Computed values

(-111) surface of hydroxylated monoclinic ZrO2, 4.5 bridging OH groups per nm², following adsorption of 6.0 HF per nm², 1.33 nm² cell | r2SCAN+rVV10 (remark: a rebuilt layer, which a real surface needn't reach; from a provisional projection) | mean H-O ICOHP (added H bonded to 1 O): -9.05 eV | mean H-O bond order ICOBI (added H bonded to 1 O): 0.73
gas-phase reaction CH2C(OH)CHCO → CH2C(O)CHCO + H | a collision-limit estimate on ωB97M-V//PBE0-D3(BJ) with Lindemann falloff (remark: not checked against measurements) | log10 of an upper bound on the rate constant in s⁻¹ (300 °C, in 100 Pa of N2): -14.0
hexagonal La2O3 (P-3m1), interstitial H next to interstitial O, in its lowest form at each charge | DFT-r2SCAN (remark: not checked against measurements) | relaxation volume (charge -1, Fermi level at the valence band top): 24.9 Å³ | relaxation volume (charge -1, Fermi level at the conduction band bottom): 24.6 Å³ | slope of the formation energy with tensile biaxial strain in the (001) plane (charge -1, Fermi level at the valence band top): -129 meV/% | slope of the formation energy with tensile strain under uniaxial stress along [100] (charge -1, Fermi level at the valence band top, minimum over orientations): -52 meV/% | slope of the formation energy with tensile strain under uniaxial stress along [100] (charge -1, Fermi level at the valence band top, maximum over orientations): 31 meV/%
bare Rh(111), C atom (bonded to H, 2 C and Zr; one of 5 alike) of intact adsorbed ZrCp(NMe2)3, coverage 1.01 per nm² | r2SCAN+rVV10 | bond length C-H: 1.08 Å | shortest bond length C-C: 1.40 Å | longest bond length C-C: 1.42 Å | bond length C-Zr: 2.64 Å | height above the adsorbate-free surface's top heavy atom: 5.1 Å
InCl3/hydroxylated anatase TiO2(001), terminal OH density 4.7 nm⁻², coverage 0.78 per nm², intact | HSE06-D3//r2SCAN+rVV10 (remark: not checked against measurements; the real surface's reconstruction is left out; counts from the monomer, though the vapour can be largely dimers) | adsorption energy (negative if bound): -1.89 eV
gaseous Mo(OH), name: hydroxomolybdenum | ωB97M-V//ωB97X-D3(BJ) (remark: not checked against measurements) | vertical ionization energy: 7.48 eV | adiabatic ionization energy: 7.39 eV | vertical electron affinity: 0.69 eV | adiabatic electron affinity: 0.74 eV | anion vertical detachment energy: 0.75 eV
Sr substituting for Al at the 180° domain wall on (10-10) in wurtzite AlN, the zigzag inversion boundary IDB*, charge -1, one defect per 93 Å² of wall, wall moving held flat | LDA on r2SCAN+rVV10 geometries (remark: not checked against measurements) | barrier for the same area of wall without the defect: 2.976 eV
isolated Na atom on substrate-free single-layer h-BN with a 21.8° misorientation tilt boundary of pentagons and heptagons having homonuclear N-N bonds, where it lands from above | r2SCAN+rVV10 (remark: this method missed its lab check) | height above the sheet's mid-plane: 3.41 Å
Li4Ba3Sn8 (C2/m, monoclinic), r2SCAN structure, axes b < c < a | r2SCAN + spin-orbit coupling + Boltzmann transport with a constant relaxation time (remark: the same calculation in r2SCAN missed its lab check on Hall coefficients for a constant mean free path; a component's sign depends on the scattering that is assumed; so anisotropic that a polycrystal's value can lie far from the mean) | ordinary weak-field Hall coefficient at 295 K (negative if electron-like) (averaged over directions): -11.0 ×10⁻¹⁰ m³/C
gaseous Nb(NH2)2, name: diamidoniobium | ωB97M-V//ωB97X-D3(BJ) | change in the cation's energy on relaxing from the neutral's geometry: -0.38 eV | change in the anion's energy on relaxing from the neutral's geometry: -0.06 eV
bare a-InGaZnO4, surface Zn atom (bonded to 3 O, and to N of the adsorbate; 1.6 Å below the adsorbate-free surface's top heavy atom) beside intact adsorbed NH3, coverage 0.86 per nm² | HSE06 ΔSCF on r2SCAN+rVV10 geometries (remark: its lab check passed, but had no case like this; one small patch, and a learned potential made the glass; its calibration, in a metal, may not carry over) | core-level Zn 2p3/2 binding energy (from the vacuum level of the adsorbate-free surface, calibrated to one measured line): 1027.66 eV
clean Si(001)-2×1, reaction In(CH3)3(g) → In(CH3)2* + CH3* (dissociative adsorption; the two halves go to the two atoms of one dimer) at whichever two nearby dimer atoms give the lowest path (bare Si and bare Si), 2.36 nm² cell | r2SCAN+rVV10 (remark: this method missed its lab check on barriers; no saddle was found; the barrier from the intact adsorbed state is unknown) | activation barrier (from the start of the path): 0.00 eV